We ran r2SCAN on C₂TaV₂ [P-3m1] (no spin) and found that its average volume per atom is 11.2 Å³/atom. When Ni₇Pt₃(110) [Pmm2] is calculated with r2SCAN, the work function φ is 5.02 eV. We ran an optimally tuned hybrid (PBE-based, with a spin-orbit correction) on strontium gallate (SrGa₂O₄) [P2₁/c] and found that its computed energy difference ΔE_g between the smallest direct and fundamental band gaps using the optimally tuned (OT) hybrid is 0.00 eV. When Ga₃Zr₂(120) [Fdd2] is calculated with PBEsol, the surface formation energy is 1.78 J/m2. We ran DD-RSH-CAM with spin-orbit coupling on CdTe₃Zn₂ [Imm2] and found that its computed E_g^dir − E_g (DD-RSH-CAM) is 0.00 eV. We ran r²SCAN+rVV10 on Cd₅STe₄ [P3m1] and found that its shear modulus G is 13 GPa and its modulus of elasticity is 36 GPa. We ran r²SCAN+rVV10 on O₄PbTi [P4/n] and found that its average volume per atom is 15.0 Å³/atom. We ran r2SCAN on HfZr3C2 [R-3m] and found that its shear modulus G is 75 GPa and its modulus of elasticity is 191 GPa. We ran r²SCAN+rVV10 on Ba₂In [Pnma] and found that its crystallographic density D_x is 5.01 g/cm^3, its E_hull (compound itself excluded from the hull) is 11 meV/atom, its E_coh per atom is 2.80 eV per atom and its density of states at the Fermi energy is 1.35 per eV per atom. When GeIn₂Se₂ [P-3m1] is calculated with r2SCAN, the clamped-ion permittivity ε_∞ computed with the r2SCAN functional is 8.51. We ran r2SCAN on Al₃CaPt(100) [I4mm] and found that its surface formation energy is 1.26 J/m2. When Al₅Sr [P6/mmm] is calculated with r²SCAN+rVV10, the average volume per atom is 20.5 Å³/atom. When Mg₃Se₄Zn(211) [P-43m] is calculated with r2SCAN, the surface formation energy is 0.71 J/m2. When Cd₂Te₃Zn [Cc] is calculated with a search for surface states (r²SCAN) (remark: may differ on a face or cut of like energy), the computed band gap narrowing due to unoccupied surface states is 0.00 eV, the computed extent of occupied surface states into the band gap is 0.00 eV and the computed combined extension of occupied and unoccupied surface states into the gap is 0.00 eV. We ran r2SCAN on HfSnTi₂ [Cmcm] and found that its maximum local moment m_max is 0.73 μB, its magnetisation μ_0M is 0.00 T, its absolute spin polarisation at the Fermi level is 0.00 % and its energy of the lowest non-ferromagnetic order relative to the ferromagnetic state is -23 meV per magnetic atom. When B on Si's site in KSi2P3 [C2/c] is calculated with r²SCAN, against HSE06's band edges, the donor ionization energy is 1.10 eV, the deepest defect transition level, from the nearer of the VBM and CBM is 0.58 eV and the E_A − E_V of the dopant is 0.58 eV. When Al₂Fe₃Ge(10-12) [P6₃/mmc] is calculated with RPBE, the RPBE-calculated hydrogen adsorption energy ΔE_H* is -0.528 eV. When RbGdPdO3 [C2/m] is calculated with HSE06, the computed E_gap is 2.38 eV. When Ag16Ga15SbTe8S24 [P1] is calculated with r²SCANh, the average volume per atom is 23.8 Å³/atom. When palladium incorporated on the indium sublattice (Pd_In) in β-indium monoselenide [P6₃/mmc] is calculated with the study of a defect (r²SCAN+rVV10, along one configuration coordinate), the FWHM of the defect emission band at 300 K is 0.29 eV. We ran HSE06 on AgCuZnSnTe4 [I-4] and found that its computed smallest direct band-gap energy E_g,dir is 0.50 eV, its computed SOC-corrected band gap is 0.26 eV, its crystallographic density D_x is 5.87 g/cm^3 and its E_hull (compound itself excluded from the hull) is 5 meV/atom. When Zr on Nb's site in CaNbO4 [P-1] is calculated with r²SCAN, against HSE06's band edges, the deepest defect transition level, from the nearer of the VBM and CBM is 1.48 eV and the acceptor charge transition level referenced to the VBM is 1.48 eV. We ran r²SCANh on Bi8InIr7O32 [P1] and found that its E_form is -0.98 eV per atom. When ILa₄S₃ [P6₃/mmc] is calculated with r2SCAN, the elongation of the equilibrium crystal habit is 1, the Wulff shape flatness is 1.74, the area fraction of the dominant facet family in the Wulff shape is 50 %, the average surface energy of the equilibrium crystal shape is 0.63 J/m2, the E_f of a 5 nm nanoparticle is -1.985 eV per atom and the sphericity of the Wulff shape is 0.87.